Q: What does PBEsol give for CoAuGeSi [#31]?
A: The lattice constant a is 3.571 Å, the lattice constant b is 5.481 Å, the lattice constant c is 5.979 Å, the density is 10.12 g/cm³, the mean distance to the nearest neighbour is 2.372 Å and the shortest distance from Au to its first shell of neighbours is 2.365 Å.

Q: What does PET-OMat-S (machine-learned potential) give for CrB-type NdGa (-2% isotropic strain within the (010) plane)?
A: The energy relative to the unstrained cell is 5.667 meV/atom and the mean in-plane stress, positive in tension is -1.766 GPa.

Q: What does PBEsol give for NbTi$_{3}$Si$_{2}$Ge$_{2}$ [#47] (+1.5% shear, axes [001] and [010])?
A: The mean distance to the nearest neighbour is 2.596 Å, the shortest distance from Ti to its first shell of neighbours is 2.572 Å and the longest distance from Ti to its first shell of neighbours is 2.982 Å.

Task: estimate the PBEsol result for Al2PSb [P-4m2].
Answer: volume 24.6 Å³/atom